Pd4In3Al (space group R3), neutral Pd-on-Al antisite, 32-atom cell / r²SCAN+rVV10 / density of states within about 0.4 eV of the Fermi level: 0.364 states/eV per atom
Zr3NbS8 (space group R-3m), neutral S vacancy (next to 1 Nb and 2 Zr), 24-atom cell / HISS (remark: doubtful: the cell, or its vacuum, may be too small for this result) / density of states within about 0.4 eV of the Fermi level: 0.287 states/eV per atom
PdMg$_5$ (space group P31m, no. 157), point defect Pt$_{\mathrm{Pd}}$, substitution level 1/12 / r²SCAN+rVV10 / density of states within about 0.4 eV of the Fermi level: 0.364 states/eV per atom
cubic BaF2 (space group Fm-3m), Ca substituting for Ba, 1 in 8 / r²SCAN+D3(BJ) / substitution energy: 0.4 eV